DFT results

Calculations on TiF4 on Si-terminated C54 TiSi2(111) with a preadsorbed fluorine density of 13.2 × 10¹⁴ atoms/cm² (surface cell area 1.36 nm²) with rev-vdW-DF2 (remark: this method missed its lab check on clean surfaces; the surface itself rearranges; the layer rearranges into a lower form than its reference; an adsorbed state may be short-lived; the layer has a lower arrangement that the search missed; the search may have missed a lower arrangement of the layer; may include a further rebuilding of the surface; the layer is metastable) yield an E_ads (negative if bound) of -0.31 eV and a change in adsorption energy relative to the clean surface (positive = weaker binding) of -0.09 eV.

With RPBE + harmonic transition-state theory on rescaled rev-vdW-DF2 geometries and vibrations, we obtain for F out-diffusion at the Cu(111) surface (F_sub → F_ads between lowest-energy sites, starting depth ≤ 2.15 Å, weakest-bound of 3 adatoms per cell (5.9 nm⁻²), the rest coadsorbed) (remark: not checked against measurements; a host atom moved far off its site; metastable, as a structure with another adatom moved lies lower; a lower route may have been missed; rough, as the saddle is mainly a motion of other atoms; the saddle leads to a state with another adatom moved) a log10 k (k in s⁻¹) at 200 °C of 12.1, a log10 k (k in s⁻¹) at 300 °C of 12.2 and a log10 k (k in s⁻¹) at 400 °C of 12.3.